Computed values

O at N's lattice site in an m-HfO<sub>2</sub>(001) stack between TiN(111) electrodes, 3.5 Å inside the electrode from interface 1, at a site bonded to 6 Ti, 6.3×10¹³ per cm²
functional: HSE06
remark: one site in one model
Bader charge of the O atom: -1.49 e

O on N's site in a stack of orthorhombic Hf0.5Zr0.5O2 between TiN(111) electrodes with 5.6 more O per nm², 1.1 Å inside the electrode from interface 1, at a site bonded to 6 Ti, 6.3×10¹³ per cm²
functional: GGA-PBEsol
remark: one site in one model
Bader charge of the O atom: -1.41 e

O at N's lattice site in an m-ZrO<sub>2</sub>(010) stack between TiN(001) electrodes, in the electrode's outer plane at interface 1, at a site bonded to 5 Ti, 9.2×10¹³ per cm²
functional: HSE06
remark: one site in one model
Bader charge of the O atom: -1.44 e

Al7BN8 (Cm), interstitial O, an ordered alloy
functional: r²SCAN
remark: the guest may have taken a host atom's site
Bader charge on O for defect charge state q = +1: -1.74 e
Bader charge on O for defect charge state q = 0: -1.76 e